| Compound | Space group | System | Method | γ_(100) (most stable termination, Sn-rich limit) [J/m²] | Work function of the most stable (100) termination in the Sn-rich limit [eV] |
|---|---|---|---|---|---|
| Dy2Ir2Sn | C2/c | face: (1 0 0), rich: Sn | r2SCAN meta-GGA | 1.07 | 4.02 |